First-principles data

crystal & case & method & remark & result \\
\hline
bare monoclinic HfO2(001) & F atom (bonded to Si) of intact adsorbed SiF4, coverage 0.95 per nm² & PBEsol ΔSCF on r2SCAN+rVV10 geometries & not checked against measurements; the surface is metastable, as it has a lower form; at best metastable, as a reacted form is lower; a bond of the surface opens & core-level F 1s binding-energy shift (relative to F bonded to Si in gaseous SiF4) -1.79 eV \\
clean m-ZrO2(-111) & F atom (bonded to C; F-C 1.31 Å; one of 2 alike) of intact adsorbed hexafluorobutadiene, adsorbed at an areal density of 0.75/nm² & HSE06 ΔSCF on r2SCAN+rVV10 geometries & not checked against measurements; at best metastable, as a reacted form is lower & core-level F 1s binding-energy shift (relative to F bonded to C in gaseous C4F6, F-C 1.31 Å) -1.44 eV \\
fluorinated bixbyite-type In2O3(111) with 3.4 F atoms/nm² in bridge sites & F atom (in F5Mo; bonded to Mo, and to In of the surface; F-Mo 2.08 Å, F-surface In 2.12 Å) of reacted MoF6 (split into F5MoO (with O from the slab, on In) and F (on In)), adsorbed at an areal density of 0.56/nm² & PBEsol ΔSCF on r2SCAN+rVV10 geometries & not checked against measurements; other products may be lower & core-level F 1s binding-energy shift (relative to F bonded to Mo in gaseous MoF6) -2.80 eV \\